First-principles data

crystal  space group  system  functional  remark  result  measured
TaTiGeSi₃  C2  -  SevenNet-l3i5 (machine-learned potential)  -  volume 14.9 Å³/atom  -
B₆Sb  R3̄m  -  PET-OMAD-S (machine-learned potential)  -  elastic constant C44 117.6 GPa; Poisson's ratio (Hill average) 0.186; longitudinal speed of sound in a polycrystal 8.622 km/s; transverse speed of sound in a polycrystal 5.354 km/s; elastic Debye temperature 810.6 K  -
CuBr-IV  -  (001)-plane biaxial strain: +0.75%  PBE  doubtful: the cell may not be fully relaxed  computed smallest direct gap 0.890 eV  unstrained CuBr (F-43m): band gap = 3.08 eV
Ta₂LaCeSe₂  P4mm  lattice parameters set to CeLaTa₂Te₂ values  PBE  -  mean distance to the nearest neighbour 2.968 Å; mean distance from the Se site to its first shell of neighbours 3.027 Å  -
ordered Cd₀.₈Zn₀.₂Te  Imm2  (001)-plane biaxial strain: -2%  PBE  -  volume 33.9 Å³/atom  -
ReMo₃S₄Se₄  P6̄m2  -  PBEsol  -  magnetic moment 0.01 μB/atom  -
TiZrSr₂O₆  P4/mcc  (001)-plane biaxial strain: +2%  PBEsol  doubtful  hole mass (harmonic mean over directions) 1.947 m_e  -
ordered Hf₀.₅Zr₀.₅O₂  P4̄m2  (001)-plane biaxial strain: +2.4%  r²SCAN  -  computed smallest direct gap 4.434 eV  -
La2Pd3IrGe4  P4mm  -  PET-MAD-S 1.6 (machine-learned potential)  -  volume 19.3 Å³/atom  -
Cd₇SeSTe₅  Cm  -  WC  -  formation energy -0.34 eV/atom  -
Heusler Co₂FeGe  -  -  SCAN  -  computed band gap 0.00 eV  -
ordered Sn₀.₅Ge₀.₅  P6₃mc  (112̄0)-plane biaxial strain: +2.4%  SCAN  without LO-TO splitting  highest zone-center phonon 230 cm-1  -
SnSe2  -  sheet, on the lattice of SnS2  PBE+D3(BJ)  -  electron affinity 4.94 eV  -
ordered ZnS₀.₈Te₀.₂  I4̄m2  -  PBEsol  -  computed band gap 1.01 eV  -
Zn4S3Se  P3m1  -  PBE  without LO-TO splitting  highest zone-center phonon 321 cm-1  -
ZrSi₅C₆  P3m1  -  PET-OMat-S (machine-learned potential)  without LO-TO splitting  highest zone-center phonon 878 cm-1  -